Computed values

BeBO₂F (P2₁) / GGA-PBE / crystallographic density Dx 2.65 g cm⁻³ / atomisation energy per atom 6.18 eV per atom
LiLaCu₂O₄ (P4₂/mmc) / r²SCAN / crystallographic density Dx 5.93 g cm⁻³ / decomposition energy (negative if stable) 63 meV atom⁻¹ / atomisation energy per atom 4.95 eV per atom
potassium ferrite (Pna2₁) / r2SCAN+U+rVV10 / crystallographic density Dx 3.35 g cm⁻³
Sr₂MgP₂ (Pnma) / r²SCAN / crystallographic density Dx 3.18 g cm⁻³ / decomposition energy (negative if stable) 13 meV atom⁻¹ / atomisation energy per atom 3.64 eV per atom
Ba₅In₂Sn (I4/mcm) / r2SCAN+rVV10 / crystallographic density Dx 4.94 g cm⁻³ / decomposition energy (negative if stable) 38 meV atom⁻¹ / atomisation energy per atom 3.06 eV per atom / density of states at the Fermi level 0.49 per eV per atom
Bi₂Sb₂TeS₅ (P-1) / r2SCAN+D4 / crystallographic density Dx 5.76 g cm⁻³
LiNdS2 (R-3m) / r²SCAN / crystallographic density Dx 4.03 g cm⁻³ / decomposition energy (negative if stable) 19 meV atom⁻¹
EuPSe₃ (P2₁/c) / r²SCAN / crystallographic density Dx 5.26 g cm⁻³ / decomposition energy (negative if stable) -107 meV atom⁻¹ / atomisation energy per atom 3.74 eV per atom